Calculated properties

1. methylated silica glass (SiCOH) with equal numbers of methyl groups and Si atoms (simulation cell Si22C22O33H66), reaction Si-CH3 + H2O → Si-OH + CH4 of one molecule with one Si-CH3 bond, at one 1.83 Å Si–C linkage selected for a low-energy final state, target Si bonded to 3 O and 1 C, leaving C to 3 H and 1 Si, with Si–C–X angles of 108°, 111° and 113°: r2SCAN+rVV10 (remark: the glass is a bond-switching model) ΔZPE of the pre-reaction complex (vs. free molecule + bare glass) 0.12 eV, ZPE(TS) − ZPE(free gas) − ZPE(empty glass) -0.02 eV, zero-point vibrational energy correction to ΔE_rxn (from the separated molecule and glass, by-product taken out to the gas phase) 0.03 eV
2. amorphous In-Zn oxide (In:Zn = 2:1), In atom (bonded to 5 O at 2.10 to 2.25 Å), defect-free, quenched sample 1: HSE06 on r2SCAN geometries (remark: such values missed their lab check, which had only other elements; a learned potential made the glass; the sign means little, as η is near 1) quadrupole coupling constant C_Q of ¹¹⁵In -193 MHz
3. Co adatom on free-standing 1H-WSe2 monolayer with a WSe_3 vacancy cut from the upper face, one W removed with three of its Se neighbours, adsorption site on approach from below: r2SCAN+rVV10 (remark: this method missed its lab check) z (mid-plane of the sheet = 0) -0.56 Å
4. the reaction SiH* → H* + Si* on Ni(111): harmonic transition-state theory on rev-vdW-DF2 (remark: this method missed its lab check on barriers; the saddle is mainly another motion than the bond's breaking) log10 kf(200 °C) in s⁻¹ 7.3, log10 kf(300 °C) in s⁻¹ 8.3, log10 kf(400 °C) in s⁻¹ 9.0, log10 of the reverse rate constant in s⁻¹ at 300 °C, per site at unit coverages 6.7
5. alpha-Si3N4, Fe_i: r2SCAN with HSE06 band edges (remark: a lower state may be missing; a further charge may be stable; the carriers may be the host's own; a charge may not be stable) lowest stable charge state -4 e
6. a 2-atom Pt cluster on bare ZrN(100), unreacted with the surface: r2SCAN+rVV10 (remark: this method missed its lab check; the program warned about an electronic state) energy of the heaped or upright form less the flat-lying form 1.19 eV
7. amorphous InGaZnO4, In atom (with a share of the trapped electrons; neighbours O at 2.18, 2.19, 2.22, 2.25 and 2.48 Å; nearest metal In at 2.94 Å; 2.75 Å from the defect) at interstitial H (charge -1; as a hydroxyl; nearest metals Zn at 2.3 Å, Ga at 2.4 Å, Zn at 2.6 Å, Ga at 2.7 Å and Zn at 2.7 Å): r2SCAN (remark: not checked against measurements; a learned potential made the glass; the structure isn't a minimum in HSE06; it may ionize in a larger cell; metals trap two of the electrons, and in HSE06 such forms are almost never as stable as charge +1; includes a lasting rearrangement of the glass; without the cell's charged background, about 0.2 eV higher per unit of positive charge; with the core hole its sign may differ) In 1s BE shift (initial state only) vs. mean In BE of the defect-free film 0.04 eV, initial-state ΔBE(In 1s) vs. the same atom without the defect 0.25 eV
8. magnesium-doped wurtzite BeO (8.33% of cation sites), fully relaxed, single Be44Mg4O48 SQS: LDA (remark: the same calculation in HSE06 missed its lab check) computed band gap (counting any defect levels) 7.1 eV
9. the reactant complex of the gas-phase ligand exchange AlH(CH3)2 + Zn(C2H5)2 → Al(C2H5)(CH3)2 + ZnH(C2H5), singlet: r2SCAN-D4//ωB97X-D3(BJ) (remark: not checked against measurements) enthalpy relative to the separated reactants at 298 K -47.7 kJ mol⁻¹
10. adsorbate-free W(110), C atom (bonded to H, 2 C and Ru; one of 5 alike) of intact adsorbed RuCp2, surface coverage 0.88 nm⁻²: r2SCAN on r2SCAN+rVV10 geometries (remark: partly dissociated, with a bond stretched by over 18%) ground-state Bader charge of C -0.11 e, Bader atomic charge q(C) in the core-hole final state, hole charge counted -1.19 e, adsorbate Bader electron gain in the core-hole state (overstates charge transfer) 0.81, CLS_max − CLS_min for C 1s over like atoms (initial state) 0.33 eV
11. a-SiO2 (4.1 OH/nm²), band of the bend of OH bonded to Si (mixed with the motion of the slab's own bonds; antisymmetric Si-O stretch of OH bonded to Si; the 2nd highest in wavenumber of 4 such; 2 modes per cell), cell covering 1.5 square nanometres: r2SCAN+rVV10 (remark: such values missed their lab check in r2SCAN+rVV10; one small patch, and a learned potential made the glass) harmonic wavenumber of the lowest mode in the band 1049 cm⁻¹, harmonic vibrational frequency of the band's highest mode 1063 cm⁻¹, harmonic frequency (E ⊥ surface) 1061 cm⁻¹, harmonic wavenumber for an electric field parallel to the surface 1050 cm⁻¹
12. lanthanum substituting for aluminum at the 180-degree domain wall on (11-20) in wurtzite AlN, armchair IDB, q = 0, 107 Å² of boundary per defect: LDA on r2SCAN+rVV10 geometries (remark: not checked against measurements) magnitude of the defect energy difference between the two domains 0.000 eV